First-principles data

Ru(10-10) with adsorbed TiCl4 and no other surface species or termination layer, undissociated, 1.09 molecules/nm² / rev-vdW-DF2 (remark: the same calculation in r2SCAN+rVV10 missed its lab check) / adsorption energy (negative if bound): -4.21 eV